Simulation summary

r2SCAN ΔSCF on r2SCAN+rVV10 geometries gives a C atom (in C12H33HfN4; bonded to 2 H, N and C; C-N 1.48 Å, C-C 1.52 Å) of reacted Hf(NEtMe)4 (turned into C12H33HfN4 (with H from the slab, on O)) on amorphous Al₂O₃ with a surface OH density of 7.2 nm⁻² (adsorbate coverage of 0.45 per nm²) (remark: not checked against measurements; one small patch, and a learned potential made the glass; the surface is metastable, as it has a lower form; other products may be lower) a C 1s chemical shift referenced to the carbon atom bonded to 2 H, N and C in the free tetrakis(ethylmethylamido)hafnium molecule of 0.45 eV, an initial-state part of the C 1s shift (relative to C bonded to 2 H, N and C in gaseous Hf(NEtMe)4) of 1.12 eV and a final-state (screening) part of the C 1s shift (relative to C bonded to 2 H, N and C in gaseous Hf(NEtMe)4) of -0.67 eV.
r2SCAN+rVV10 predicts that the reaction Si-CH3 + HF → Si-F + CH4 of one molecule with one Si-CH3 bond in Si₂₂C₂₂O₃₃H₆₆ model of organosilicate glass (SiCOH) with a methyl-to-silicon ratio of 1 (scissile bond of 1.85 Å chosen to give a low-energy transition structure, attacked Si center bearing 2 O and 2 C, departing C bearing 3 H and 1 Si, angled 111°, 111° and 113° from that bond) (remark: not checked against measurements; the glass is a bond-switching model) has an initial-state energy (molecule next to the bond) referenced to the free gas and the bare glass of -0.52 eV.
rev-vdW-DF2 predicts that the reaction Ta(CH3O)2(NH)* → Ta(CH3O)(NH)* + CH3O* on N-terminated ε-TaN(10-11) (remark: this method puts whole depositions too far uphill) has a reaction energy relative to isolated adsorbed species, without coadsorbate interactions of 0.16 eV.
scalar-relativistic CCSD(T) gives a pair of neutral Na and Au atoms in vacuum (lowest-lying state found, measured from the free-atom dissociation limit) (remark: not checked against measurements) an E_int at R = 0.5 Å of 1305.8 eV, an E_int at R = 0.6 Å of 725.0 eV, an E_int at R = 0.7 Å of 428.1 eV, an E_int at R = 0.8 Å of 263.2 eV, an E_int at R = 0.9 Å of 166.4 eV and an E_int at R = 1 Å of 107.2 eV.
r2SCAN+rVV10//rev-vdW-DF2 predicts that the reaction Ti(Cp)* + H* → Ti* + CpH* on Al-terminated γ-TiAl(110) (remark: the same calculation in rev-vdW-DF2 missed its lab check; the energy of spin polarization is rev-vdW-DF2's; only an estimate, as no saddle converged; the slab's lower magnetic state isn't used) has a transition-state energy relative to the separately adsorbed reactants of 3.21 eV.
transition-state theory with Eckart tunneling on PBE0-D3(BJ)//ωB97X-D3(BJ) gives the vapor-phase ligand metathesis of Nb(CH₃)₃Cl₂ with SiH₂Cl₂ giving Nb(CH₃)₂Cl₃ and SiH₂ClCH₃ (remark: not checked against measurements) a log10 of the high-pressure-limit rate constant (cm³ molecule⁻¹ s⁻¹) at 100 °C of -35.3, a log10 of the high-pressure-limit rate constant (cm³ molecule⁻¹ s⁻¹) at 200 °C of -31.1, a log10 of the high-pressure-limit rate constant (cm³ molecule⁻¹ s⁻¹) at 300 °C of -28.3 and a log10 of the high-pressure-limit rate constant (cm³ molecule⁻¹ s⁻¹) at 400 °C of -26.3.
HSE06 gives Br substitutional at the Se site of freestanding single-layer 1T-ZrSe₂ (remark: depends on the cell's size; a lower bound, as the guest's own compounds aren't counted; not checked against measurements) a defect formation energy in the neutral charge state, Zr-rich limit, elemental solid Br reference of -2.36 eV and a defect formation energy in the neutral charge state, Se-rich limit, elemental solid Br reference of -0.01 eV.
r2SCAN+rVV10 predicts that one Ca atom on free-standing graphene with a 555-777 divacancy (at the relaxed adatom position) (remark: this method missed its lab check) has a d⊥ from the sheet mid-plane of 1.87 angstrom.
rev-vdW-DF2 predicts that Cp adsorbed on Si-terminated MnP-type RhSi(011) (axes b < a < c) has a q_ads (Bader) of -0.48 e, a ΔΦ_ads at an area of 1.58 nm² per adsorbate of -0.29 eV and a highest harmonic wavenumber of the adsorbate of 3133 cm⁻¹.
GGA-PBEsol gives C atoms dispersed at random in the lattice interstices of rhodium aluminide (Pm3̄m, no. 221) (concentration of 2.8 per 100 host sites) (remark: a cell changed shape, which a film might not allow) a D_calc of 8.06 g/cm^3 and a volumetric strain with respect to the ideal crystal with an equal number of sites (error bar of at least 0.5 percentage points) of 2.6 %.
PBE0-D3(BJ) predicts that gaseous AlH3(thf) (thf: tetrahydrofuran) has an Al-H internuclear separation (center-ligand) of 1.598 angstrom, an Al-O internuclear separation (center-ligand) of 1.966 angstrom, an IAO charge on the central Al of 0.57 e and a q(Al) of the central atom from Bader analysis of 2.29 e.
ωB97X-D3(BJ) predicts that the reactant complex of the gas-phase reaction Hf(N(CH3)2)3Cp + HOSiH2OSiH2OH → Hf(OSiH2OSiH2OH)(N(CH3)2)3 + CpH (singlet; second reactant: a molecular model of a pair of neighbouring silanols; surface modeled: silica) has an entropy difference ΔS vs. free reactants (298 K, 1 bar) of -245.4 J/(mol K), an additional inter-reactant N–Si bond distance of 1.97 angstrom, a MBO(N–Si) for the additional bond between reactants 1 and 2 of 0.59 and a Hirshfeld fragment charge (first reactant) of 0.14 e.